DFT results

Within GGA-PBEsol, a Cd substitutional on Al (CdAl) (site 3 of 4) in Al2GaScN4 (Pmm2) (25% Cd-doped) is found to have a cell parameter a of 4.299 angstrom, a b-axis length of 4.311 angstrom, a unit-cell edge length c of 8.657 angstrom, an average distance from the impurity site to the 6 nearest atoms of 2.239 angstrom and a relative change in volume per atom of 6.433 %.
Within GGA-PBE, a (100)-oriented surface of Ag2Y (I4/mmm) (3.6 Å thick film) is found to have an electronic density of states near the Fermi level (within about 0.2 eV) of 0.905 states/eV per atom.
Within DFT-LDA, a (110)-oriented surface of zinc-blende Si0.5Ge0.5 (H-terminated 9.9 Å slab) is found to have a theoretical min. direct gap of 1.046 eV.
Ni2Pd (I4/mmm) was studied in MACE-MPA-0 (machine-learned potential) (remark: without LO-TO splitting), where its ω_max(Γ) equals 241 1/cm.
Within DFT-LDA, Zn3CdMgS5 (R3m) is found to have a lowest ω_opt(Γ) (< 0 if imaginary) of 36.40 1/cm.
Within GGA-PBE, a (010)-oriented surface of ZrHf2CN2 (Imm2) (4.5 Å thick film) (remark: doubtful: it includes the strain energy of another functional's geometry) is found to have a γ_surf of 1.7 J/m².
A sheet of Ge2SbBiS5 (P3m1) (2 layers) was studied in DFT-LDA (remark: doubtful), where its E_vac − E_CBM equals 5.2 eV.
Within LAK, Sn2Au7Rb4 (R-3m) (remark: doubtful: it includes the strain energy of another functional's geometry) is found to have a ΔE_f of -0.5 eV atom⁻¹.
A two-dimensional (2D) nanosheet of PbBrI (R3m) (1-layer-thick film) was studied in rev-vdW-DF2, where its energy of cleavage equals 0.2 J/m².
A (10-10)-oriented surface of TaN (P-62m) (11.9 Å thick film) was studied in revPBE, where its theoretical band gap equals 0.0 eV. Measurements on bulk TaN (ε, hexagonal, P-62m) find a band gap of 0 eV (a metal, no gap).
A (110)-oriented surface of NiHfSi (F-43m) (4.0 Å thick film) was studied in RPBE (remark: doubtful: it includes the strain energy of another functional's geometry), where its γ_surf equals 2.0 J/m².
Within PW91, a two-dimensional (2D) nanosheet of Mn2SbPSe6 is found to have a maximum site-projected spin moment of 3.678 μB.